First-principles data

With r2SCAN+rVV10, we obtain for the etch step (*Si)Si(OH)3 + H2O(g) + H2O(g) → *SiH + H2O(g) + Si(OH)4(g) (H2O breaking the last Si-Si back bond, with a second H2O as the proton's relay; once the site has reacted with 2 H2O) on Si(100)-(2×1), with one H on each dimer atom (1.18 nm² cell) (remark: the saddle may be that of another motion) a Si-O separation at the saddle point (bond formed in the reaction) of 1.77 angstrom, an O-H separation at the saddle point (bond formed in the reaction) of 1.37 angstrom, a Si-H separation at the saddle point (bond formed in the reaction) of 4.53 angstrom, an O–H distance at the saddle point, shorter of two bonds broken by the reaction of 0.98 angstrom, an O-H distance at the transition state, a bond that the reaction breaks, longer of two of 1.10 angstrom and a r‡(Si-Si), bond cleaved in the reaction of 3.48 angstrom.